Compound	Case	Theory	Remark	Ligand uptake energy (negative = exothermic) [eV]
sixfold-coordinated site on GaF3(01-12)	reaction Ga* + F* + Ga(NMe2)3(g) → Ga(NMe2)* + GaF(NMe2)2(g) at a top Ga atom (originally bonded to 6 F), 2.01 nm² cell	ωB97M-V//r²SCAN+rVV10	not checked against measurements; a state may be metastable	-0.55
beta-ZrF4 (-111)	reaction ZrI3* + F* + SiI4(g) → ZrI4* + SiFI3(g) at a top Zr atom (originally bonded to 6 F), 1.80 nm² cell	r²SCAN+rVV10	not checked against measurements	0.56
β-ZrF4(100) slab with one ZrF4 unit added	reaction ZrBr* + F* + HBr(g) → ZrBr2* + HF(g) at the added Zr atom (originally bonded to 6 F), 1.54 nm² cell	HSE06-D3(BJ)//r²SCAN+rVV10	not checked against measurements	0.24
HfO2(-111) (monoclinic, fluorinated surface, 18.3 F/nm²)	reaction Hf(acnac)* + F* + Hacnac(g) → Hf(acnac)2* + HF(g) (acnac = 4-iminopent-2-en-2-olate) at a top Hf atom (originally bonded to 6 F; already out on the surface, 6.3 Å from its lattice site), in a rebuilt form of the surface, 1.31 nm² cell	r²SCAN+rVV10	not checked against measurements; the surface has many rebuilt forms, and lower ones may exist; the surface is metastable, as it has a lower form	-0.79
alpha-AlF3 (01-12) slab with one surplus AlF3 formula unit on the surface	reaction Al* + F* + Hdmae(g) → Al(dmae)* + HF(g) (dmae = 2-dimethylaminoethoxide) at the added Al atom (originally bonded to 5 F), 1.92 nm² cell	HSE06-D3(BJ)//r²SCAN+rVV10	not checked against measurements	-0.95
rutile SnO2(110) fluorinated to a coverage of 9.3 F atoms/nm²	reaction Sn(OCH3)* + F* + Si(CH3)3(OCH3)(g) → Sn(OCH3)2* + SiF(CH3)3(g) at a top Sn atom (originally bonded to 5 O and 1 F), 1.29 nm² cell	rev-vdW-DF2//r²SCAN+rVV10	not checked against measurements; a state may be metastable; its electronic state is in doubt; sensitive to the slab's thickness	1.08